| formula | functional | remark | result |
|---|---|---|---|
| MgZn<sub>3</sub>Se<sub>4</sub>/Ga<sub>3</sub>InAs<sub>4</sub> (cation first, ε = +0.8% in Ga<sub>3</sub>InAs<sub>4</sub>) | VASP (LAK) | positive if it keeps its carrier in the second material | valence band offset 1.46 eV; conduction band offset 0.106 eV |
| GaInP2 on GaAs at −0.8% strain, cation first | HSE06 with PBE spin-orbit shift and PBE potential alignment | positive if it keeps its carrier in the second material | valence band offset 0.372 eV; conduction band offset 0.140 eV |
| AlGaAs<sub>2</sub>/GaAs (cation first, ε = −1% in GaAs) | VASP (LAK) | positive if it keeps its carrier in the second material | valence band offset 0.321 eV; conduction band offset 0.0143 eV |
| cation-first Al<sub>2</sub>Ga<sub>2</sub>P<sub>3</sub>As on +1.25% strained Si | Our DFT code (r2SCAN) | positive if it keeps its carrier in the second material | valence band offset 1.06 eV; conduction band offset -0.0368 eV |
| Mg<sub>2</sub>Cd<sub>2</sub>Se<sub>3</sub>Te/In<sub>2</sub>PAs (ε = −0.6%, cation-first stacking, P–Zn pairs) | VASP (PBE) | positive if it keeps its carrier in the second material | valence band offset 0.863 eV; conduction band offset 0.194 eV |
| AlAs/GaAs (cation first, ε = +0% in GaAs) | Our DFT code (r2SCAN) | positive if it keeps its carrier in the second material | valence band offset 0.449 eV; conduction band offset 0.364 eV |
| anion-initiated GaIn<sub>3</sub>PAs<sub>3</sub> on Ga<sub>2</sub>AsSb under −1% strain | VASP (LAK) | positive if it keeps its carrier in the second material | valence band offset 0.472 eV; conduction band offset -0.0356 eV |
| AlP/SiGe<sub>3</sub> (ε = −0.76%, cation-first stacking, Sb–Zn pairs) | Our DFT code (PBE) | positive if it keeps its carrier in the second material | valence band offset 0.918 eV; conduction band offset 0.287 eV |
| AlIn<sub>3</sub>As<sub>2</sub>Sb<sub>2</sub>/InAs (cation first, ε = −1% in InAs) | VASP (LAK) | positive if it keeps its carrier in the second material | valence band offset -0.383 eV; conduction band offset 0.362 eV |
| AlP/SiGe<sub>3</sub> (ε = −1.2%, cation-first stacking, As–Zn pairs) | Our DFT code (PBE) | positive if it keeps its carrier in the second material | valence band offset 0.932 eV; conduction band offset 0.331 eV |
| GaInAs2 on Ga3InAs4 at −1% strain, anion first, with Zn–S pairs | HSE06 with PBE spin-orbit shift and PBE potential alignment | positive if it keeps its carrier in the second material | valence band offset 0.483 eV; conduction band offset -0.709 eV |
| anion-initiated Al<sub>3</sub>InAs<sub>4</sub> on Al<sub>3</sub>GaAs<sub>2</sub>Sb<sub>2</sub> under +0% strain | Our DFT code (LDA) | positive if it keeps its carrier in the second material | valence band offset 0.412 eV; conduction band offset 0.226 eV |
| Al<sub>3</sub>InP<sub>2</sub>As<sub>2</sub>/SiGe<sub>6</sub>Sn (cation first, ε = −0.8% in SiGe<sub>6</sub>Sn) | Our DFT code (r2SCAN) | positive if it keeps its carrier in the second material | valence band offset 1.33 eV |
| InAs/AlGa<sub>3</sub>Sb<sub>4</sub> (cation first, ε = −1% in AlGa<sub>3</sub>Sb<sub>4</sub>) | VASP (PBE) | positive if it keeps its carrier in the second material | valence band offset 0.451 eV; conduction band offset -1.01 eV |
| AlSb on Ga3InP2Sb2 at +0% strain, cation first | VASP (LAK) | positive if it keeps its carrier in the second material | valence band offset -0.193 eV; conduction band offset 0.619 eV |
| SiGe/Si<sub>2</sub>Ge<sub>5</sub>Sn heterostructure (ε = −0.6% in Si<sub>2</sub>Ge<sub>5</sub>Sn) | VASP (LAK) | positive if it keeps its carrier in the second material | valence band offset 0.190 eV; conduction band offset -0.0448 eV |